First-principles data

compound; space group; functional; result
Hf3Ti3In2B; P-62m; PBEsol; computed energy band gap 0.00 eV
WFeGe; F-43m; r²SCAN; "shear modulus G 119 GPa; Young's modulus 305 GPa"
CdIn4As4Te; P-3m1; r2SCAN+rVV10; magnetic moment 0.00 μB per atom
In2GaN3; Pna2_1; r²SCAN; computed lowest direct bandgap 0.61 eV